1. Al3InPAs3 (space group Pmm2): DFT (LDA) (remark: doubtful: it includes the strain energy of another functional's geometry) energy of mixing from In4PAs3 and Al4PAs3 in the Pmm2 structure 6.440 meV/atom